PBEsol gives tetragonal (P42/nmc) Hf0.5Zr0.5O2 with Mg on 3.12% of the cation sites and compensating vacancies on 1.56% of the O sites (clamped to the polar phase's (111) plane at -2% biaxial strain, in its own lowest orientation, one quasi-random Zr16Hf15MgO63 cell) (remark: not checked against measurements; the tetragonal cell is distorted, and is tetragonal only on average) a computed band-gap energy (counting any defect levels) of 4.0 eV. r²SCAN-D4//ωB97X-D3(BJ) predicts that the electron-capture-induced dissociation of vapor-phase Te(SiH₃) into SiH₃ and Te⁻ (remark: not checked against measurements) has a thermochemical onset at 0 K of 0.67 eV. RPBE ΔSCF on r²SCAN+rVV10 geometries gives a surface W atom (bonded to 10 W, and to Cl of the adsorbate; level with the adsorbate-free surface's top heavy atom; one of 4 alike) beside reacted TiCl4 (split into Cl2Ti (on W) and 2 × Cl (on W)) on bare W(110) (coverage 0.88 per nm²) (remark: its lab check passed, but had no case like this; other products may be lower) an EB(W 4f7/2) (EF = 0, calibrated to one experimental line) of 31.22 eV and a W 4f7/2 BE shift from the substrate signal of -0.18 eV. LDA on r²SCAN+rVV10 geometries gives a free-standing (001) film of 6 cation layers cut from polar orthorhombic (Pca21) HfO2 (polar axis c, with 2 NH3 taken up on each face per 26 Å² cell, faces named by its polarization as cut) (remark: not checked against measurements) an E(parent bulk) − E(monoclinic P21/c bulk) of 48.6 meV per cation. r2SCAN gives an O atom (bonded to 3 Ga; 3.42 Å from the defect) at an O vacancy holding two H (charge +2; as one H on metal and a hydroxyl; the missing O was bonded to 3 Ga; nearest metals Ga at 2.0 Å, Ga at 2.2 Å, Ga at 2.6 Å, Ga at 3.2 Å and Ga at 3.4 Å) in indium gallium oxide (amorphous, 1 In per 5 Ga) (remark: such values missed their lab check; a learned potential made the glass) a ¹⁷O QCC (C_Q) of 3.52 MHz and a ηQ of 0.56. ωB97M-V//ωB97X-D3(BJ) gives dissociative electron capture by gaseous SiH₂Cl₂ to give SiH₂Cl⁻ and atomic chlorine (remark: not checked against measurements) a thermochemical onset at 0 K of 2.85 eV. B2GP-PLYP-D3(BJ)//ωB97X-D3(BJ) predicts that the gas-phase electron-impact dissociative ionization e + Rh(CO)₂(NO) → Rh(CO)(NO)⁺ + CO + 2e (remark: not checked against measurements; the double hybrid and the other functionals disagree; spin-contaminated) has a thermochemical onset at 0 K of 10.46 eV. HSE06 predicts that Na on Ca's site in CaF2 (Fm-3m) (in its lowest form at each charge) (remark: not checked against measurements) has a (0/−) thermodynamic transition level above the valence band edge of 1.21 eV, a ∂(ε(0/-1) − E_VBM)/∂P of 4 meV/GPa and a pressure coefficient of EC − ε(0/-1) of 72 meV/GPa. r2SCAN predicts that cubic Rh(1 1 1) surface (Fm-3m, No. 225) (slab thickness 15.4 Å, 1×1 surface unit cell, geometry optimized, interplanar distance at the cut 2.19 Å, uppermost Rh atom) has a vertical shift from the bulk lattice site (positive towards the vacuum) of -0.06 Å, a displacement parallel to the surface from the ideal bulk site of 0.00 Å, a QTAIM atomic charge of -0.05 e and a minimum Rh-Rh distance of 2.645 Å. HSE06-D3(BJ)//r²SCAN+rVV10 predicts that the etch step (*Si)SiF3 → *SiF + SiF2(g) (SiF2 leaving; once the site has reacted with 2 F2) on F-terminated Si(110) (one F per surface Si atom) (computational cell spanning 1.25 nm² in the surface plane) (remark: its k-points omit Γ, so the gap may be too wide) has a computed thin-slab energy gap before the reaction step, taking surface states into account of 2.46 eV, a highest occupied level of the slab relative to the vacuum level before reaction of -7.43 eV, a lowest unoccupied level of the slab relative to the vacuum level before reaction of -4.97 eV and a computed thin-slab bandgap (transition state, surface states included) of 2.39 eV. rev-vdW-DF2 predicts that the reaction H₂O* + I* → HI* + OH* on the Cu(111) surface has an O-H separation at the saddle point for the dissociating bond of 2.42 Å, a forming H-I bond distance at the TS of 1.64 Å, a magnitude of the imaginary frequency at the transition state in the rigid-slab approximation of 216 cm^-1, a net Bader charge on the adsorbate in the activated complex of -0.51 e and a ZPVE correction to the forward barrier height of -0.16 eV. HSE06 predicts that the point defect Si_Al in w-AlN (lowest formation energy configuration for each q) (remark: not checked against measurements) has a ΔEf (q = -1, EF = E_VBM) at a hydrostatic volume change ΔV/V0 = -1.5% of 56 meV, a ΔEf (q = -1, EF = E_VBM) at a hydrostatic volume change ΔV/V0 = +1.5% of -68 meV, a ΔE_form (-2% biaxial strain, (001) plane, q = -1, EF at VBM) of 91 meV, a strain-induced shift in formation energy for the lowest-energy defect orientation, uniaxial stress along [100], -1% strain, q = -1, EF = E_VBM of 10 meV and a strain-induced shift in formation energy for the lowest-energy defect orientation, uniaxial stress along [100], +1% strain, q = -1, EF = E_VBM of -58 meV.